DFT results

* Ca3Au8Sn3 (space group P-1): HSE12s density of electronic states g(E) within roughly 0.4 eV on either side of the Fermi level 0.332 states/eV per atom
* Zn3CuS4 (space group P-43m): GGA-PBEsol Debye temperature from elastic wave velocities 303.6 K
* FeNTi$_{3}$ (space group Cmcm, orthorhombic): PET-OMat-S (machine-learned potential) heat of formation -0.92 eV per atom
* Rb2CdSbH (space group P21/m), (010) surface, 4.7 Å film: HISS+SOC theoretical energy gap 1.72 eV